* gas-phase fragmentation of the RuCl(CO)4⁻ anion to Ru(CO)4⁻ and atomic chlorine: ωB97M-V//ωB97X-D3(BJ) (remark: not checked against measurements; far from the other functionals) dissociation energy at 0 K 3.88 eV
* MoCl3 (C2/c): r²SCAN+rVV10//rev-vdW-DF2 (remark: not checked against measurements; open d shells are described poorly without a U) heat of formation -1.25 eV atom⁻¹ [lab value: MoCl3 (phase not stated): formation enthalpy -387 kJ/mol (298 K)]
* α-cristobalite SiO2(101) slab with single (Q3) silanols at a coverage of 4.9 nm⁻², C atom (in C3H9Si; bonded to 3 H and Si; one of 3 alike) of the adsorbed product of the step O-H* + SiMe3Cl → O-SiMe3* + HCl, coverage 0.61 per nm²: HSE06 ΔSCF on r²SCAN+rVV10 geometries (remark: its lab check passed, but had no case like this; the product may have lower forms) C 1s core ionization energy (relative to the vacuum level of the surface with no adsorbate, calibrated using one experimental peak) 289.61 eV
* γ-titanium aluminide, (001) top surface, current along [100], single crystal with fully diffuse surfaces: r²SCAN + a Boltzmann size-effect model (remark: not checked against measurements; its bulk resistivity comes from a calculation that missed its lab check) square-wire resistivity at 295 K and 5 nm linewidth 27.0 uOhm cm, square-wire resistivity at 295 K and 10 nm linewidth 20.6 uOhm cm, square-wire resistivity at 295 K and 20 nm linewidth 17.2 uOhm cm
* ordered inverse spinel zinc orthostannate (No. 91), Ag substitutional on Sn (AgSn): DD-RSH-CAM zero-phonon line energy E_ZPL for capture of an electron by the defect with charge 0 2.54 eV, dFC (electron capture, initial charge state 0) 1.12 eV, mean phonon energy of the q → q − 1 electron-capture transition with q = 0 68 meV, lower limit on the Huang–Rhys factor for electron capture by a center of charge 0 16.6, configuration-coordinate crossing-point barrier for electron capture by the 0 charge state 0.45 eV, free-to-bound emission peak (radiative electron capture, initial q = 0) 1.42 eV
* the reaction MoO(OH)* → MoO2* + H* on Mo/N-terminated β-Mo2N(001): harmonic transition-state theory on rev-vdW-DF2 (remark: this method missed its lab check on barriers) log₁₀ of the forward rate constant kf (s⁻¹) at 200 °C 3.6, log₁₀ of the forward rate constant kf (s⁻¹) at 300 °C 5.1, log₁₀ of the forward rate constant kf (s⁻¹) at 400 °C 6.2, log10 kb (s⁻¹ per site, unit coverages) at 300 °C -0.5
* aqueous [Pd(NH3)3(OH)]⁺, square planar, singlet: B3LYP-D4/C-PCM with no outer waters O-H bond distance (most positive H) 0.968 Å, zero-point energy (ZPE) 341.7 kJ/mol, co-ordination number of the palladium centre 4
* AsH3 on the chlorinated monoclinic HfO2 (-111) surface (Cl: 2.3 terminal, 6.9 bridging per nm²), coverage 0.76 per nm², intact: r²SCAN+rVV10 closest nonbonded contact between adsorbate As and surface Cl 3.64 Å, largest change in As-H bond length on adsorption -0.002 Å
* c-boron nitride, Si in an interstitial position (Si_i): G0W0@r²SCAN + r²SCAN relaxation energies (remark: a lower state may be missing; the guest may have taken a host atom's site; an unsure finite-size correction; the host's gap may be too narrow; not converged with the cell's size; not checked against measurements) transition level ε(+4/+2) measured from the VBM 1.16 eV, transition level ε(+2/0) measured from the VBM 3.32 eV
* wurtzite AlN with 8.33% Dy on the cation sublattice, stress-free, one quasi-random Al44Dy4N48 cell: r²SCAN+rVV10 (remark: this method missed its lab check) ε∞ perpendicular to c 4.48, εzz^∞ (z ∥ c) 4.65
* S substituting for Si at the coincidence interface of C54 TiSi2(001) with two sheets of graphene, one solute atom per 0.59 nm², matched at 1:4 surface cells, rotated by 0.1°, graphene strained by -2.8% and -3.4%, with a the shortest axis and c the longest: r²SCAN+rVV10 (remark: not checked against measurements; an idealized interface, with no sites tried inside the graphene) E_seg^FS, substitutional solute from bulk TiSi2 to the TiSi2 fracture surface (negative = bound) -1.81 eV
* H-covered InP(001)-2×2, reaction AsH3(g) + H* → AsH2* + H2(g) (exchange with a surface group; the molecule's H atom bonds to the surface group's H atom, and the rest of the molecule stays on the surface) at a surface P atom, one H on each dimer, 1.39 nm² cell: transition-state theory on HSE06-D3(BJ)//r²SCAN+rVV10 (remark: not checked against measurements) decadic logarithm of the rate per available site in 1/s, from the gas phase over the barrier, at 1 Torr and 400 °C -6.1, decadic logarithm of the rate per available site in 1/s, from the gas phase over the barrier, at 1 Torr and 550 °C -4.5, decadic logarithm of the rate per available site in 1/s, from the gas phase over the barrier, at 1 Torr and 700 °C -3.4, log10 k (s⁻¹) for barrier crossing from the adsorbed state, 400 °C -0.1, log10 k (s⁻¹) for barrier crossing from the adsorbed state, 550 °C 2.0, log10 k (s⁻¹) for barrier crossing from the adsorbed state, 700 °C 3.4
* reaction ScCp2Cl(g) + 11/2 [AlH(CH3)2]2(g) → Al3Sc(s) + 2 AlCp(g) + 5 Al(CH3)3(g) + AlCl(g) + 2 H2(g) + 7 CH4(g): r²SCAN+rVV10//rev-vdW-DF2 (remark: this method missed its lab check, putting depositions too far uphill) ΔEel for the reaction 4.40 eV, ΔG at 200 °C with each gas at 1 bar -1.93 eV, ΔG at 300 °C with each gas at 1 bar -3.24 eV, ΔG at 400 °C with each gas at 1 bar -4.53 eV
* reaction CI2(g) + e⁻ → CI(g) + I⁻(g): r²SCAN-D4//ωB97X-D3(BJ) (remark: not checked against measurements) Eth (thermochemical, 0 K) -0.86 eV
* second transition state in the aqueous oxidation of the Si-Si bond of Si(OH)3-SiH3 (a cluster model of silicon) by H2O2 with HCl, 3 further explicit waters, etchant at 1 mol/L, its parts already together, multistep oxidation; at this point: H transfer: B3LYP-D4/C-PCM Si(central)–Si(leaving) bond length 2.349 Å, imaginary frequency (absolute value) 172 cm^-1
* gaseous CHCl=CHCl⁺, doublet, cation of: (Z)-1,2-dichloroethylene: ωB97X-D3(BJ) (remark: the ion is twisted about the double bond) C–Cl bond length 1.640 Å, C–H bond length 1.087 Å, C-C internuclear distance 1.395 Å
* free pair of neutral zirconium and osmium atoms, lowest electronic state found, relative to the separate atoms: scalar-relativistic r²SCAN (remark: not checked against measurements; r2SCAN's free Zr atom has a configuration that isn't the lowest in CCSD(T); lacks spin-orbit coupling, which matters here) interaction energy at a separation of 1.8 Å -4.038 eV, interaction energy at a separation of 2 Å -5.622 eV
* gas-phase dissociative ionization e⁻ + NEt2 → CH3CH2NCH2 + CH3⁺ + 2 e⁻, parent molecule: diethylaminyl radical: CCSD(T)//ωB97X-D3(BJ) (remark: not checked against measurements) Eth (thermochemical, 0 K) 10.75 eV
* cation–anion codoped Pca2₁ Hf0.5Zr0.5O2 (Ga on 6.25% of cation sites, F on 3.12% of anion sites), stress-free, one quasi-random Hf15Zr15Ga2O62F2 cell, single domain, axis 1 the long one and 3 along the polarization as counted from fluorite: DFT-HSE06 (remark: not checked against measurements) d33 -1.6 pm/V, d31 -7.0 pm/V, d32 -1.6 pm/V, d15 -7.8 pm/V, d24 7.5 pm/V, d33,f (clamped film, along c) -3.64 pm/V
* hydroxylated m-ZrO2(-111) slab carrying 4.5 bridging OH per nm², reaction [C4H10O3P]H* + HfCl4 → [C4H10O3P]HfCl3* + HCl at a full inhibitor layer of butylphosphonic acid (bound by BuPO3H2 + OH* → PC4H10O3* + H2O; 4.5 per nm²), 1.33 nm² cell: ωB97M-V//r²SCAN+rVV10 (remark: not checked against measurements; an unconfirmed saddle; the reference layer relaxed to a lower form) ETS relative to the separated reactants 0.06 eV, activation barrier from the adsorbed state 1.65 eV
* chlorine-terminated silicon (100) in the 2×1 reconstruction (one Cl at each end of every dimer), one impact of a neutral 25 eV Ar atom, incident along the normal, on a line that passes 0.51 Å from Cl 1.9 Å above the top and 0.27 Å from Si at the top, slab at 0 K, depths below the host's highest atom, negative above it: r²SCAN molecular dynamics (remark: one trajectory, not a mean) depth z of the projectile 45.9 fs into the simulation -2.78 Å, depth z of the projectile 63.7 fs into the simulation -2.64 Å, depth z of the projectile 87.9 fs into the simulation -2.59 Å, depth z of the projectile 116 fs into the simulation -2.65 Å, depth z of the projectile 200 fs into the simulation -3.39 Å, depth z of the projectile 242 fs into the simulation -3.86 Å
* splitting of Al(CH3)2ClF* into Al(CH3)ClF* and CH3* on the Al3Ta(110) surface with aluminum as the outermost layer: rev-vdW-DF2 (remark: this method puts whole depositions too far uphill) reaction energy for separately adsorbed reactants and products -0.22 eV
* Ag impurity at the bcc Mo Σ5 (210)[001] symmetric tilt GB, 1.13 solute atoms per nm²: DFT-r2SCAN (remark: this method missed its lab check) impurity segregation energy at its preferred segregation site, relative to its preferred site in bulk molybdenum (negative if bound) -1.20 eV
* an O vacancy holding two H in amorphous InGaZnO4 (cooled at 270 K/ps), mean over sites: HSE06 (relaxed in HSE06) (remark: a learned potential made the glass; not checked against measurements) lowest barrier for a single H hop between metal atoms, charge state 0 0.91 eV, min. single-hop barrier (2 metal-bound H → 1 metal-bound H + OH, charge 0) 1.33 eV
* gas-phase ion-pair formation e⁻ + 4-NCC6H4NH2 → C7H4N⁺ (SMILES N#Cc1cc[c]cc1) + NH2⁻ + e⁻, parent molecule: 4-aminobenzonitrile: PBE0-D3(BJ)//ωB97X-D3(BJ) (remark: not checked against measurements) Eth (thermochemical, 0 K) 12.89 eV
* clean Ru(0001), band of the umbrella of CH3 bonded to three Ru (one mode per cell) at the reacting site before the step Me* + H* → CH4 (earlier: CH4 dissociates at a bond to H), 1.0 nm² cell: DFT-PBEsol (remark: not checked against measurements) out-of-plane IR intensity per cell 21 km/mol
* tetragonal copper dialuminide (CuAl2) (No. 140), suspended (110)-oriented film, 1.84 nm in thickness,, 17 atomic layers, both faces Al-terminated and cut 1.35 Å above the next Al layer, with 4.9 H atoms/nm² adsorbed in an ordered layer on the top face, 300 K, current along [1-1-1]: DFT-r2SCAN (remark: not checked against measurements) ballistic conductance per unit width at E − EF = -0.2 eV 15.8 G₀/nm, ballistic conductance per unit width at E − EF = -0.1 eV 15.2 G₀/nm, ballistic conductance per unit width at E − EF = +0.1 eV 15.2 G₀/nm, ballistic conductance per unit width at E − EF = +0.2 eV 14.9 G₀/nm
* amorphous In-Ga-Zn oxide (In:Ga:Zn = 2:1:1), In atom (bonded to 6 O; 3.95 Å from the defect) at an O vacancy holding two H (charge +2; as one H on metal and a hydroxyl; the missing O was bonded to 2 Ga and 1 Zn; nearest metals Ga at 1.8 Å, Ga at 1.9 Å, Zn at 2.1 Å, Ga at 2.5 Å and Ga at 3.7 Å): LAK on r²SCAN geometries (remark: such values missed their lab check, which had only other elements; a learned potential made the glass; the sign means little, as η is near 1) ¹¹⁵In quadrupolar coupling constant C_Q 181 MHz
* β-Si3N4(0001) functionalized with NH2 at 6.0/nm² and NH at 6.0/nm², band of the C-H stretch of CH3 bonded to N (the 2nd highest in wavenumber of 3 such; one mode per cell) at the reacting site after the step N-H* + HfCp(NMe2)3 → N-Hf(C5H5)(NMe2)2* + HNMe2, 1.5 nm² cell: DFT-PBEsol (remark: such values missed their lab check in r2SCAN+rVV10; the product may have lower forms) harmonic vibrational wavenumber ν̃ 3013 cm^-1
* H(ads) on bare Ni(111), atomic adsorption, coverage 1.20 per nm²: vdW-DF2 (remark: the same calculation in r2SCAN+rVV10 missed its lab check) binding energy to the surface (negative if bound) -2.70 eV, binding energy relative to ½ H2 (negative = more stable than ½ H2) -0.25 eV
* bilayer α-In2Se3 (tetrahedral sides facing away from each other) sliding from AbBcA BaCcB to AbBcA CbAaC stacking, at +1% biaxial strain, sites lettered from the bottom, anions in capitals: DFT (LDA) (remark: not checked against measurements) lattice constant (fixed at the monolayer value under this strain) 4.021 Å, Δ(V_vac,top − V_vac,bottom) -85.5 mV, half the magnitude of the change in 2D out-of-plane polarization on switching 0.379 pC/m, τ_max for interlayer sliding 415 MPa, C11 (2D, monolayer) 67.5 N/m, C12 (2D, monolayer) 26.7 N/m
* CH3C(N)CH2O(a) → CH3C(N)CHO(a) + H(a) on the Cu(111) facet: RPBE//rev-vdW-DF2 (remark: not checked against measurements) reaction energy for separately adsorbed reactants and products 0.07 eV